Task: estimate the LAK on r2SCAN geometries result for an O atom (bonded to 2 Ga and 1 Zn; 3.68 Å from the defect) at an O vacancy (charge +2; the missing O was bonded to 2 Ga and 1 Zn; nearest metals Ga at 1.9 Å, Ga at 2.2 Å, Zn at 2.5 Å, Ga at 3.4 Å and Ga at 3.5 Å) in a-GaZnO (Ga:Zn = 2:1) (remark: such values missed their lab check; a learned potential made the glass).
Answer: ¹⁷O quadrupolar coupling constant C_Q 4.32 MHz

Task: estimate the LAK on r2SCAN geometries result for an O atom (bonded to 2 Ga and 1 Zn; 3.40 Å from the defect) at an O vacancy holding one H (charge -1; as H on metal; the missing O was bonded to 1 In and 2 Ga; nearest metals Ga at 1.7 Å, Ga at 1.8 Å, In at 2.4 Å, Zn at 2.8 Å and Zn at 3.2 Å) in glassy InGaZnO$_4$ (remark: such values missed their lab check; a learned potential made the glass; metals trap two of the electrons, and in HSE06 such forms are almost never as stable as charge +1).
Answer: ¹⁷O quadrupolar coupling constant C_Q 4.06 MHz

Q: What does HSE06 on r2SCAN geometries give for an O atom (bonded to 2 In and 1 Zn; 3.83 Å from the defect) at interstitial H (charge -1; as a hydroxyl; nearest metals Zn at 2.4 Å, In at 2.6 Å, Ga at 2.6 Å, In at 2.7 Å and In at 2.9 Å) in amorphous In-Ga-Zn oxide (In:Ga:Zn = 3:1:1) (remark: such values missed their lab check; a learned potential made the glass; metals trap two of the electrons, and in HSE06 such forms are almost never as stable as charge +1; includes a lasting rearrangement of the glass)?
A: The ¹⁷O quadrupolar coupling constant C_Q is 4.42 MHz.

Q: What does LAK on r2SCAN geometries give for an O atom (bonded to 3 In and 1 Zn at 1.94 to 2.35 Å) (the higher in coupling of 2 such) in a-InZnO (In:Zn = 2:1) (sample 3, generated by quenching, no defect introduced) (remark: such values missed their lab check; a learned potential made the glass)?
A: The ¹⁷O quadrupolar coupling constant C_Q is 1.79 MHz.

Q: What does r2SCAN meta-GGA give for an O atom (neighbours Zn at 1.86 Å (which has 4 O), In at 2.07 Å (5 O), In at 2.09 Å (5 O); 1.98 Å from the defect) at an O vacancy (charge +2; the missing O was bonded to 2 In, 1 Ga and 1 Zn; nearest metals In at 2.5 Å, Zn at 2.5 Å, In at 2.6 Å, Ga at 3.1 Å and Ga at 3.1 Å) in amorphous indium gallium zinc oxide with an atomic ratio of In:Ga:Zn = 3:2:1 (remark: such values missed their lab check; a learned potential made the glass)?
A: The ¹⁷O quadrupolar coupling constant C_Q is 4.98 MHz and the electric field gradient asymmetry parameter is 0.31.

Task: estimate the LAK on r2SCAN geometries result for an O atom (bonded to 4 In; 3.58 Å from the defect) at an O vacancy holding one H (charge -1; as H on metal; the missing O was bonded to 4 In; nearest metals In at 1.8 Å, In at 2.1 Å, In at 2.5 Å, In at 2.5 Å and Ga at 3.4 Å) in amorphous indium gallium zinc oxide with an atomic ratio of In:Ga:Zn = 4:1:1 (remark: such values missed their lab check; a learned potential made the glass; it may ionize in a larger cell; metals trap two of the electrons, and in HSE06 such forms are almost never as stable as charge +1).
Answer: ¹⁷O quadrupolar coupling constant C_Q 1.94 MHz

Task: estimate the r2SCAN meta-GGA result for an O atom (bonded to 1 In, 2 Ga and 1 Zn; 2.77 Å from the defect) at interstitial H (charge -1; as H on metal; nearest metals Ga at 1.6 Å, Ga at 1.8 Å, Zn at 2.8 Å, Ga at 3.1 Å and In at 3.2 Å) in amorphous indium gallium zinc oxide with an atomic ratio of In:Ga:Zn = 1:4:1 (remark: such values missed their lab check; a learned potential made the glass; usually not the lowest form at this charge; the sign means little, as η is near 1).
Answer: ¹⁷O quadrupolar coupling constant C_Q 1.97 MHz and electric field gradient asymmetry parameter 0.94

Q: What does r2SCAN meta-GGA give for an O atom (bonded to 3 Ga; 2.35 Å from the defect) at an O vacancy holding two H (charge 0; as two H on metals; the missing O was bonded to 2 In and 2 Ga; nearest metals Ga at 2.2 Å, Ga at 2.2 Å, In at 2.3 Å, In at 2.8 Å and In at 3.4 Å) in a-InGaO (In:Ga = 1:1) (remark: such values missed their lab check; a learned potential made the glass)?
A: The ¹⁷O quadrupolar coupling constant C_Q is 6.04 MHz and the electric field gradient asymmetry parameter is 0.38.

Q: What does r2SCAN meta-GGA give for an O atom (neighbours Ga at 1.89 Å (which has 4 O), Zn at 2.02 Å (4 O), Zn at 2.04 Å (4 O), In at 2.13 Å (5 O); 2.64 Å from the defect) at an O vacancy (charge +2; the missing O was bonded to 2 In and 2 Ga; nearest metals Ga at 2.2 Å, In at 2.4 Å, In at 2.5 Å, Ga at 3.0 Å and Ga at 3.3 Å) in amorphous indium gallium zinc oxide with an atomic ratio of In:Ga:Zn = 2:3:1 (remark: such values missed their lab check; a learned potential made the glass)?
A: The ¹⁷O quadrupolar coupling constant C_Q is 3.51 MHz and the electric field gradient asymmetry parameter is 0.59.

Q: What does LAK on r2SCAN geometries give for an O atom (bonded to 1 In and 2 Ga; 2.83 Å from the defect) at interstitial H (charge -1; as H on metal; nearest metals Ga at 1.5 Å, Ga at 2.6 Å, Ga at 2.7 Å, In at 2.8 Å and Ga at 3.1 Å) in a-InGaO (In:Ga = 1:5) (remark: such values missed their lab check; a learned potential made the glass; usually not the lowest form at this charge; includes a lasting rearrangement of the glass)?
A: The ¹⁷O quadrupolar coupling constant C_Q is 2.75 MHz.

Q: What does LAK on r2SCAN geometries give for an O atom (bonded to 1 In, 1 Ga and 2 Zn; 3.89 Å from the defect) at an O vacancy holding two H (charge 0; as two H on metals; the missing O was bonded to 3 In and 1 Zn; nearest metals In at 2.0 Å, Zn at 2.3 Å, In at 2.5 Å, In at 2.5 Å and Zn at 2.6 Å) in amorphous indium gallium zinc oxide with an atomic ratio of In:Ga:Zn = 2:1:3 (remark: such values missed their lab check; a learned potential made the glass)?
A: The ¹⁷O quadrupolar coupling constant C_Q is 2.37 MHz.

Q: What does LAK on r2SCAN geometries give for an O atom (bonded to 2 In and 2 Zn; 3.31 Å from the defect) at interstitial H (charge -1; as a hydroxyl; nearest metals In at 2.5 Å, Zn at 2.5 Å, Zn at 2.6 Å, Zn at 2.6 Å and Zn at 2.7 Å) in a-InZnO (In:Zn = 1:3) (remark: such values missed their lab check; a learned potential made the glass; it may ionize in a larger cell; metals trap two of the electrons, and in HSE06 such forms are almost never as stable as charge +1; includes a lasting rearrangement of the glass)?
A: The ¹⁷O quadrupolar coupling constant C_Q is 2.59 MHz.

Q: What does r2SCAN with semicore states give for an O atom (bonded to 4 Ga at 1.87 to 2.22 Å) in glassy Ga$_2$O$_3$ (sample 8, generated by quenching, no defect introduced) (remark: such values missed their lab check; a learned potential made the glass)?
A: The ¹⁷O quadrupolar coupling constant C_Q is 4.16 MHz.

Q: What does HSE06 on r2SCAN geometries give for an O atom (bonded to 1 In and 3 Zn; 3.94 Å from the defect) at interstitial H (charge -1; as H on metal; nearest metals In at 1.8 Å, Zn at 1.9 Å, Zn at 2.1 Å, In at 2.9 Å and In at 2.9 Å) in a-InZnO (In:Zn = 1:2) (remark: such values missed their lab check; a learned potential made the glass; usually not the lowest form at this charge)?
A: The ¹⁷O quadrupolar coupling constant C_Q is 1.86 MHz.

Task: estimate the HSE06 on r2SCAN geometries result for an O atom (bonded to 1 Ga and 2 Zn; 3.21 Å from the defect) at an O vacancy holding one H (charge +1; as H on metal; the missing O was bonded to 2 Ga and 1 Zn; nearest metals Ga at 1.8 Å, Ga at 2.2 Å, Zn at 2.4 Å, Ga at 2.9 Å and Ga at 3.1 Å) in a-GaZnO (Ga:Zn = 5:1) (remark: such values missed their lab check; a learned potential made the glass).
Answer: ¹⁷O quadrupolar coupling constant C_Q 5.09 MHz

Q: What does r2SCAN with semicore states give for an O atom (bonded to 3 In at 2.05 to 2.21 Å) in a-InZnO (In:Zn = 5:1) (sample 7, generated by quenching, no defect introduced) (remark: such values missed their lab check; a learned potential made the glass)?
A: The ¹⁷O quadrupolar coupling constant C_Q is 3.30 MHz.

Q: What does HSE06 on r2SCAN geometries give for an O atom (bonded to 1 Ga and 3 Zn; 2.70 Å from the defect) at interstitial H (charge -1; as a hydroxyl; nearest metals Zn at 2.4 Å, Zn at 2.6 Å, Zn at 2.6 Å, Zn at 2.6 Å and Zn at 2.7 Å) in a-GaZnO (Ga:Zn = 1:2) (remark: such values missed their lab check; a learned potential made the glass; metals trap two of the electrons, and in HSE06 such forms are almost never as stable as charge +1; includes a lasting rearrangement of the glass)?
A: The ¹⁷O quadrupolar coupling constant C_Q is -2.17 MHz.

Q: What does LAK on r2SCAN geometries give for an O atom (bonded to 2 In and 1 Ga; to 3 In and 1 Ga without the defect; 3.27 Å from the defect) at interstitial H (charge +1; as a hydroxyl; nearest metals In at 2.7 Å, In at 2.7 Å, In at 2.8 Å, In at 2.9 Å and In at 3.0 Å) in a-InGaO (In:Ga = 3:1) (remark: such values missed their lab check; a learned potential made the glass; includes a lasting rearrangement of the glass)?
A: The ¹⁷O quadrupolar coupling constant C_Q is 4.41 MHz.

Q: What does LAK on r2SCAN geometries give for an O atom (bonded to 4 Zn at 1.93 to 2.09 Å) in a-GaZnO (Ga:Zn = 1:5) (sample 7, generated by quenching, no defect introduced) (remark: such values missed their lab check; a learned potential made the glass)?
A: The ¹⁷O quadrupolar coupling constant C_Q is 2.28 MHz.

Q: What does r2SCAN meta-GGA give for an O atom (neighbours Zn at 1.90 Å (which has 4 O), Zn at 1.93 Å (4 O), Zn at 1.97 Å (3 O), In at 2.22 Å (6 O); 3.11 Å from the defect) at interstitial H (charge -1; as H on metal; nearest metals Zn at 1.6 Å, In at 1.9 Å, Zn at 2.2 Å, Zn at 3.1 Å and In at 3.2 Å) in a-InZnO (In:Zn = 1:5) (remark: such values missed their lab check; a learned potential made the glass; usually not the lowest form at this charge; includes a lasting rearrangement of the glass)?
A: The ¹⁷O quadrupolar coupling constant C_Q is -2.09 MHz and the electric field gradient asymmetry parameter is 0.70.

Q: What does r2SCAN meta-GGA give for an O atom (bonded to 1 In and 2 Ga; 2.98 Å from the defect) at interstitial H (charge -1; as H on metal; nearest metals Ga at 1.7 Å, In at 2.1 Å, Zn at 3.5 Å, Ga at 3.6 Å and Ga at 3.8 Å) in amorphous indium gallium zinc oxide with an atomic ratio of In:Ga:Zn = 1:2:1 (remark: such values missed their lab check; a learned potential made the glass; usually not the lowest form at this charge; includes a lasting rearrangement of the glass)?
A: The ¹⁷O quadrupolar coupling constant C_Q is 5.93 MHz and the electric field gradient asymmetry parameter is 0.08.

Q: What does LAK on r2SCAN geometries give for an O atom (bonded to 2 In and 1 Ga; 3.68 Å from the defect) at interstitial H (charge +1; as a hydroxyl; nearest metals In at 2.4 Å, In at 2.4 Å, In at 3.0 Å, Ga at 3.1 Å and Ga at 3.1 Å) in a-InGaO (In:Ga = 2:1) (remark: such values missed their lab check; a learned potential made the glass)?
A: The ¹⁷O quadrupolar coupling constant C_Q is 3.00 MHz.

Q: What does r2SCAN meta-GGA give for an O atom (bonded to 1 Ga and 3 Zn; 3.09 Å from the defect) at an O vacancy (charge +2; the missing O was bonded to 2 Ga and 1 Zn; nearest metals Ga at 1.6 Å, Ga at 2.0 Å, Zn at 2.4 Å, Ga at 3.3 Å and Zn at 3.3 Å) in amorphous indium gallium zinc oxide with an atomic ratio of In:Ga:Zn = 1:3:6 (remark: such values missed their lab check; a learned potential made the glass; includes a lasting rearrangement of the glass)?
A: The ¹⁷O quadrupolar coupling constant C_Q is 3.61 MHz and the electric field gradient asymmetry parameter is 0.58.

Task: estimate the r2SCAN meta-GGA result for an O atom (bonded to 2 In and 2 Zn; 3.61 Å from the defect) at an O vacancy holding two H (charge +2; as one H on metal and a hydroxyl; the missing O was bonded to 1 In, 1 Ga and 1 Zn; nearest metals Ga at 1.7 Å, In at 2.3 Å, Zn at 2.4 Å, In at 3.3 Å and Zn at 3.4 Å) in amorphous indium gallium zinc oxide with an atomic ratio of In:Ga:Zn = 2:1:2 (remark: such values missed their lab check; a learned potential made the glass).
Answer: ¹⁷O quadrupolar coupling constant C_Q -1.79 MHz and electric field gradient asymmetry parameter 0.68